Computed values

Formula; Symmetry; Case; Theory; Vibrational energy ħω of H in the fixed host (lower of two modes across the path) [meV]; Vibrational energy ħω of H in the fixed host (higher of two modes across the path) [meV]
hexagonal NbSi2; P6222, hexagonal; H(i) migration, at the highest saddle for diffusion in three dimensions, H next to 3 Si and 1 Nb; r2SCAN; 127; 201